1. Ti3AlO (Cmcm, orthorhombic): HSE06 (remark: doubtful: it includes the strain energy of another functional's geometry) enthalpy of formation -1.33 eV per atom
2. NbIrCo (P63/mmc), (11-20) surface, 8.4 Å film: r²SCAN+rVV10 theoretical energy band gap 0.00 eV
3. Mn2TiCrTe6 (R3, rhombohedral): LDA DOS within ~0.4 eV of EF 0.604 states/eV per atom, spin polarization around the Fermi energy 13.45 %, maximum local spin moment 4.188 μ_B
4. ordered W0.2Mo0.8S0.8Se1.2 (Cm, monoclinic): r2SCAN direction-averaged hole mass mh (harmonic mean) 0.836 mₑ
5. fluorite-type PtSn2 (Fm-3m), Re substituting for Sn, 1 in 16: LDA DOS within ~0.4 eV of EF 0.470 states/eV per atom, total spin moment per cell 0.002 μ_B, maximum local spin moment 0.000 μ_B
6. VNbO4(001) surface (P2/c, monoclinic), 5.0-Å-thick slab: v2-sregTM maximum local spin moment 1.725 μ_B
7. TiV2Cr (P4/mmm, tetragonal), neutral interstitial hydrogen atom, 32 atoms per supercell, pure elements as reference: SOGGA11 (remark: doubtful: it includes the strain energy of another functional's geometry) E_f -0.38 eV
8. HfCo2Al5 (I4/mmm, tetragonal), manganese-on-cobalt substitution, 1/8 substitution: r2SCAN substitutional energy 0.58 eV